DFT results

crystal & system & functional & remark & log10 of the uptake rate on Ru(0001) over that on SiOCH (150 °C) & log10 of the uptake rate on Ru(0001) over that on SiOCH (250 °C) & log10 of the uptake rate on Ru(0001) over that on SiOCH (350 °C) \\
\hline
bare Ru(0001) vs. methylated amorphous SiO$_2$ standing in for SiOCH, σ(Si-CH$_3$) = 2.8 nm⁻², σ(OH) = 1.4 nm⁻² & initial uptake of bis(cyclopentadienyl)ruthenium after the inhibitor acetic acid (100 Pa; a layer with a one-molecule gap in each cell wherever it stays, which leaves SiOCH with none), 10 Pa precursor partial pressure & transition-state theory on rev-vdW-DF2//r2SCAN+rVV10 (no better than guessing on published processes) & this method missed its lab check on sticking probabilities; first steps on ideal surfaces, not a film's selectivity; one patch of a glass that a learned potential made; the slab may have a lower form; this approach missed its lab check on selectivity; uptake on Ru(0001) is rough; uptake on SiOCH may be too low & -10.7 & -9.6 & -8.6 \\